First-principles data

hexagonal Ca3ReN3 (P6_3/m) by DFT-r2SCAN -> shear modulus 34 GPa, Young's modulus 89 GPa
Mg7NiO8 (P4/mmm) by r²SCAN+U -> shear modulus 132 GPa, Young's modulus 315 GPa
cubic Ba2AgReO6 (Fm-3m) by DFT-r2SCAN -> shear modulus 29 GPa, Young's modulus 79 GPa
hexagonal ScBC (P6_3/mmc) by DFT-r2SCAN -> shear modulus 225 GPa, Young's modulus 510 GPa
tetragonal Y16CuSi11 (P-4) by DFT-r2SCAN -> shear modulus 41 GPa, Young's modulus 103 GPa
tetragonal Ba3Lu2O6 (I4/mmm) by DFT-r2SCAN -> shear modulus 42 GPa, Young's modulus 111 GPa
cubic RuPtAs (Fm-3m) by r²SCAN+rVV10 -> shear modulus 76.7 GPa, Young's modulus 206 GPa
triclinic Ca4Ni11FeO16 (P1) by r²SCAN+U -> shear modulus 86 GPa, Young's modulus 221 GPa
monoclinic HfMo2O6 (P2_1/c) by r²SCAN+U -> shear modulus 97 GPa, Young's modulus 256 GPa
Ta3Re3O (Fd-3m) by DFT-r2SCAN -> shear modulus 83 GPa, Young's modulus 228 GPa
triclinic FeAlGe2O7 (P-1) by r²SCAN+U -> shear modulus 117 GPa, Young's modulus 299 GPa
orthorhombic Ti4Ni2Pt3 (Cmmm) by DFT-r2SCAN -> shear modulus 79 GPa, Young's modulus 210 GPa
hexagonal RbTaW6S14 (P-6) by r²SCAN+rVV10 -> shear modulus 22 GPa, Young's modulus 56 GPa
tetragonal Li4MgZn2S5 (P-4m2) by DFT-r2SCAN -> shear modulus 33 GPa, Young's modulus 82 GPa
orthorhombic LiMg2AlV4O8 (C222) by r²SCAN+U -> shear modulus 114 GPa, Young's modulus 282 GPa
rhombohedral Ru3Pt2 (R3m) by DFT-r2SCAN -> shear modulus 114 GPa, Young's modulus 304 GPa
orthorhombic Ba2Sr2SiTe2 (I2_12_12_1) by r²SCAN+rVV10 -> shear modulus 20 GPa, Young's modulus 49 GPa
orthorhombic ZnBeS2 (Pca2_1) by DFT-r2SCAN -> shear modulus 50 GPa, Young's modulus 125 GPa
AcRhAsO (P4/nmm) by DFT-r2SCAN -> shear modulus 45 GPa, Young's modulus 116 GPa
tetragonal ZnAl2SnP4 (I-4) by r²SCAN+rVV10 -> shear modulus 47 GPa, Young's modulus 120 GPa
rhombohedral BaTa2O3(PO4)2 (R-3m) by DFT-r2SCAN -> shear modulus 55 GPa, Young's modulus 137 GPa
In2TeO5 (Pnma) by DFT-r2SCAN -> shear modulus 57 GPa, Young's modulus 151 GPa
monoclinic ordered Mg1.25Cd0.75HfO4 (C2) by r²SCAN+rVV10 -> shear modulus 56 GPa, Young's modulus 149 GPa
alpha-V2O5 by r²SCAN+U -> shear modulus 35 GPa, Young's modulus 88 GPa